Computed values

Q: What does DFT-PBEsol give for Ce-doped polar orthorhombic Hf₀.₅Zr₀.₅O₂ (Pca2₁) with Ce on 6.25% of cation sites (film orientation (001), biaxial strain +3%, one Hf₁₅Zr₁₅Ce₂O₆₄ SQS, switching path: uniform, polar ↔ spacer layer swap) (remark: not checked against measurements)?
A: The polarization reversal barrier is 5.4 meV per formula unit, the energy of the switched state relative to the initial state, with the dopant sites unchanged is -0.2 meV per formula unit and the ½ΔP on switching, c-axis component is 39.2 μC/cm2.